Calculated properties

1. tetragonal germania, substitutional sulfur on the oxygen site (S_O), charge-neutral: HSE06 S–Ge distance to the 2 nearest Ge neighbors 2.12 Å, longitudinal force constant ΦL(S–Ge) for the 2 Ge atoms nearest to S 17.4 eV/Å², d(S–Ge) for the 3rd nearest Ge atom 2.12 Å, S–Ge bond-stretching force constant k (3rd closest Ge atom) 16.4 eV/Å²